Simulation summary

Task: estimate the RPBE//rev-vdW-DF2 result for the reaction Al(CH3CH(CH2)CH3)3Cl* → Al(CH3CH(CH2)CH3)2Cl* + CH3CH(CH2)CH3* on Al/Cu-terminated η2-CuAl(001) (axes b < c < a) (remark: this method puts whole depositions too far uphill).
Answer: reaction energy relative to isolated adsorbed species, without coadsorbate interactions -0.61 eV

Q: What does r2SCAN+rVV10//rev-vdW-DF2 give for the reaction TiCl* + H* → Ti* + HCl* on Si/Ti-terminated Ti5Si3(0001) (remark: this method puts whole depositions too far uphill; run without spin, with rev-vdW-DF2's change with spin added; the program warned about an electronic state)?
A: The reaction energy relative to isolated adsorbed species, without coadsorbate interactions is 3.50 eV.

Task: estimate the r2SCAN+rVV10//rev-vdW-DF2 result for the reaction cyclo[CH(SiI)CHCHCHCH]* → cyclo[CH(Si)CHCHCHCH]* + I* on Co/Si-terminated CoSi2(110) (remark: not checked against measurements).
Answer: reaction energy relative to isolated adsorbed species, without coadsorbate interactions -0.30 eV

Task: estimate the rev-vdW-DF2 result for the reaction SiFCH3* → CH3* + SiF* on Si-terminated HfSi(210) (axes b < c < a) (remark: not checked against measurements).
Answer: reaction energy relative to isolated adsorbed species, without coadsorbate interactions 0.89 eV

Task: estimate the r2SCAN+rVV10 result for the reaction I* + H* → HI(g) (recombinative desorption) at the two atoms of one dimer (Ge-I and Ge-H) on Ge(001)-(2×1), bare except at the reaction site (2.56 nm² surface cell) (remark: not checked against measurements).
Answer: reaction energy including product desorption 2.24 eV

Task: estimate the rev-vdW-DF2 result for the splitting of surface-bound Mo(NH3)P(PF3)3 into surface-bound Mo(NH3)(PF3)3 and one phosphorus adatom on the (001) face of beta-Mo2N terminated by molybdenum and nitrogen (remark: this method puts whole depositions too far uphill).
Answer: reaction energy relative to isolated adsorbed species, without coadsorbate interactions -0.47 eV

Task: estimate the r2SCAN+rVV10 result for the reaction H* + H* → H2(g) (recombinative desorption) at two top atoms that face each other across a trough (Al-H and N-H) on otherwise adsorbate-free AlN(10-10) surface (1.23 nm² surface cell) (remark: not checked against measurements).
Answer: reaction energy including product desorption 1.38 eV, E_rxn, adsorbed final state, no desorption 1.10 eV and desorption energy of the gaseous product 0.28 eV

Task: estimate the r2SCAN+rVV10//rev-vdW-DF2 result for Ni(C2H4)Cl* → NiCl* + C2H4* on Al-terminated NiAl(100) (remark: this method puts whole depositions too far uphill).
Answer: reaction energy relative to isolated adsorbed species, without coadsorbate interactions -0.13 eV

Q: What does r2SCAN on r2SCAN+rVV10 geometries give for the reaction B-N + HCl → B-Cl + H-N of one molecule with one B-N bond in a-BN (sp²) (3 typical bonds, averaged) (remark: the same calculation in r2SCAN+rVV10 missed its lab check on reaction energies; the glass is a bond-switching model; many such bonds gave no path)?
A: The net reaction energy E_rxn (reference: molecule in vacuum and empty glass matrix, negative values favorable) is 0.70 eV.

Q: What does rev-vdW-DF2 on r2SCAN+rVV10 geometries give for the reaction La-O + HF → La-F + H-O of one molecule with one La-O bond in amorphous phase of La2Hf2O7 (attack at the La of one LaO7 unit, on a typical 2.4 Å bond whose leaving O is linked to 1 Hf and 2 La at 100° and 106° to it) (remark: the same calculation in r2SCAN+rVV10 missed its lab check on reaction energies; a learned potential made the glass; other bonds change too; the search is unsure in glasses with a metal; the molecule falls apart with no barrier; the attacked bond doesn't fully break)?
A: The net reaction energy E_rxn (reference: molecule in vacuum and empty glass matrix, negative values favorable) is -1.03 eV.

Task: estimate the ωB97M-V//r2SCAN+rVV10 result for the ligand transfer F* + AlCl(CH3)2 → CH3* + AlFCl(CH3), which hands CH3 to the added Zn atom (originally bonded to 5 F) on ZnF2(110) with an extra ZnF2 formula unit (1.65 nm² surface cell) (remark: not checked against measurements; a surface atom is also pulled from its site).
Answer: reaction energy from the strongest-bound state located to the separated products 2.67 eV

Q: What does HSE06-D3(BJ)//r2SCAN+rVV10 give for the reaction OH* + N2H4 → NHNH2* + H2O (surface group's replacement) on hydroxylated rutile SnO2(110) with 4.7 on-top OH and 4.7 bridging OH per square nanometre (1.29 nm² surface cell) (remark: not checked against measurements; other bonds change too; sensitive to the slab's thickness)?
A: The energy of reaction between isolated reactants and isolated products is -0.31 eV and the desorption energy of the gaseous product is -0.05 eV.

Q: What does RPBE//rev-vdW-DF2 give for the reaction NiHCl* → NiCl* + H* on Al-terminated Ni2Al3(10-11) (remark: this method puts whole depositions too far uphill)?
A: The reaction energy relative to isolated adsorbed species, without coadsorbate interactions is -0.10 eV.

Task: estimate the HSE06-D3(BJ)//r2SCAN+rVV10 result for the etch step (*Si)3SiF + Br(g) → (*Si)2SiBrF + *Si• (Br• breaking the Si-Si back bond) on (111) surface of silicon with one F atop every top-layer Si atom (1.15 nm² surface cell) (remark: not checked against measurements; its electronic state is in doubt; without the halogen atom's spin-orbit coupling).
Answer: reaction energy with the separated reactants as the zero of energy -1.01 eV

Task: estimate the r2SCAN+rVV10//rev-vdW-DF2 result for the O-elimination step cyclo[C(CH3)(O)CHCHCHCH]* → (MeCp)* + O* on a Rh(100) slab (remark: not checked against measurements).
Answer: reaction energy relative to isolated adsorbed species, without coadsorbate interactions -0.79 eV

Task: estimate the r2SCAN+rVV10 result for the etch step (*Ge)2(*SiCl)GeCl → (*Ge)2GeCl2 + *Si (Cl moving from its neighbour; once the site has reacted with 1 Cl2) on Si0.5Ge0.5(100)-p(2×2) buckled-dimer surface, no adsorbates (1.22 nm² surface cell) (remark: not checked against measurements; one random arrangement of the alloy; other bonds change too; the product isn't quite the equation's).
Answer: reaction energy 0.34 eV

Q: What does HSE06-D3(BJ)//r2SCAN+rVV10 give for the ligand transfer F* + AlCl(CH3)2 → Cl* + AlF(CH3)2, which hands Cl to a top In atom (originally bonded to 6 F; already with 1 Cl in place of as many F) on (01-12) surface of InF3 (1.17 nm² surface cell) (remark: not checked against measurements; other bonds change too)?
A: The reaction energy from the strongest-bound state located to the separated products is 2.36 eV.

Q: What does optB88-vdW//rev-vdW-DF2 give for decomposition of adsorbed CH2C(C)CH to adsorbed CH2CC and adsorbed CH on Al/Ru-terminated RuAl(110) (remark: not checked against measurements)?
A: The reaction energy relative to isolated adsorbed species, without coadsorbate interactions is -0.52 eV.

Task: estimate the r2SCAN+rVV10//rev-vdW-DF2 result for the elementary step CH3CH2OH* + O* ⟶ CH3CH2O* + OH* on O-precovered Ru(0001) at 9.8 O per nm² (surface cell area 1.02 nm²) (remark: not checked against measurements).
Answer: reaction energy relative to isolated adsorbed species, without coadsorbate interactions 0.13 eV

Q: What does HSE06-D3(BJ)//r2SCAN+rVV10 give for the etch step *OH + *OH → *O + H2O(g) (H2O forming from OH and a neighbouring OH; once the site has reacted with 2 HF) on bare (001) surface of monoclinic WO3 (1.08 nm² surface cell) (remark: not checked against measurements; the initial surface may have a lower form)?
A: The net reaction energy after product desorption is 1.64 eV and the energy of reaction to the adsorbed products, desorption energy not included is -0.38 eV.

Q: What does r2SCAN+rVV10 give for the reaction Si-O + H2 → Si-H + H-O of one molecule with one Si-O bond in a-SiOₓ (x = 1.5, Si44O66 model) (one reaction site chosen for its low-lying saddle point, scissile bond 1.66 Å, target Si with a first shell of 2 O and 2 Si, leaving O shared by 2 Si at an angle of 147°) (remark: this method missed its lab check on reaction energies; the glass is a bond-switching model)?
A: The net reaction energy E_rxn (reference: molecule in vacuum and empty glass matrix, negative values favorable) is 0.97 eV.

Q: What does ωB97M-V//r2SCAN+rVV10 give for the etch step *OH + *OH → *O + H2O(g) (H2O forming from OH and a neighbouring OH; once the site has reacted with 2 HF) on bare (-111) surface of monoclinic ZrO2 (1.33 nm² surface cell) (remark: not checked against measurements; other bonds change too; the initial surface may have a lower form)?
A: The reaction energy to the separated products, at the best site found is 1.38 eV.

Q: What does r2SCAN+rVV10//rev-vdW-DF2 give for Pt(CO)(ads) → Pt(ads) + CO(ads) on Pt(111) (remark: this method puts whole depositions too far uphill)?
A: The reaction energy relative to isolated adsorbed species, without coadsorbate interactions is 0.17 eV.

Task: estimate the r2SCAN+rVV10//rev-vdW-DF2 result for the reaction CO* → C* + O* on Al/Co-terminated CoAl(110) precovered with 6.6 O per nm² (surface cell area 0.91 nm²) (remark: not checked against measurements; the energy of spin polarization is rev-vdW-DF2's; the program warned about an electronic state; the slab's lower magnetic state isn't used).
Answer: reaction energy relative to isolated adsorbed species, without coadsorbate interactions -0.12 eV